Calculated properties

crystal  space group  case  functional  remark  result
Ni2PdPtFe4  Cmmm  -  HSE06  -  computed VBM–CBM gap 0.0 eV
FeSc2BaO6  R-3  +0.75% shear strain between [0001] and [1-100]  PBEsol  -  net spin moment 0.2 Bohr magnetons per atom
L12 Pd3Fe  -  spins ferromagnetic  MS1  -  cell volume per atom 14 Å^3/atom
AuNi  R-3m  -  MS-B86bl  -  cell volume per atom 14 Å^3/atom
ZnPt4Sc5  P4/mmm  -  MS-PBEl  doubtful: it includes the strain energy of another functional's geometry  formation enthalpy -1.1 eV atom⁻¹
ZnPd2Co  P4mm  -0.75% biaxial strain in the (001) plane  PBEsol  -  m_L (most magnetic element) 0.085 μB; ΔE vs. the undeformed cell 0.479 meV/atom; mean in-plane normal stress in the tension-positive convention -0.907 GPa
PtNiO4  P-3m1  -  TM  -  computed VBM–CBM gap 0.3 eV
C13H10N4O5  C2  -3% biaxial strain in the (010) plane  HSE06+D3  -  longest center-to-vertex distance in the C coordination polyhedron 1.451 angstrom; out-of-plane strain normal to (010) 2.747 %
TiNi6Pb  P4/mmm  -  HSE06  -  elastic stiffness coefficient c33 257.8 GPa; elastic stiffness coefficient c44 98.66 GPa; Poisson's ratio (Voigt–Reuss–Hill average) 0.297; polycrystalline longitudinal sound velocity 5.362 km/s; transverse sound velocity v_t of the polycrystalline aggregate 2.881 km/s; Θ_D (elastic) 414.9 K
In3Ga5Sb5As3  Pmm2  +1.5% biaxial strain in the (100) plane, other dimensions held  vdW-DF2  -  ΔE vs. the undeformed cell 3.598 meV/atom; mean in-plane normal stress in the tension-positive convention 1.176 GPa
RbTe  Pbam  +2.4% uniaxial strain along [100], other dimensions held  r2SCAN  -  electron effective mass m* 0.94 m_0
RbHg2ScTe4  I222  -  r2SCAN  -  cell volume per atom 40 Å^3/atom
ordered Ba2Sn0.75Ge0.25P2  P1  -  r2SCAN  -  computed smallest direct gap 0.641 eV
ordered In0.5Al0.5Te  Cm  -1.5% uniaxial strain along [100]  r2SCAN  -  ΔE vs. the undeformed cell 0.990 meV/atom; uniaxial tensile stress (negative in compression) -0.640 GPa
ordered GaTe0.5Se0.5  P-3m1  -  LDA  -  direction-averaged hole mass m_h (harmonic mean) 0.116 m_0
GaNi5P  P4/mmm  -1.6% biaxial strain in the (100) plane  r2SCAN  -  lattice constant c 6.061 angstrom; calculated density 8.451 g/cm³; mean NN distance 2.278 angstrom; minimum first-shell coordination distance d_min of P 2.183 angstrom; longest center-to-vertex distance in the P coordination polyhedron 2.223 angstrom; out-of-plane strain normal to (100) 1.553 %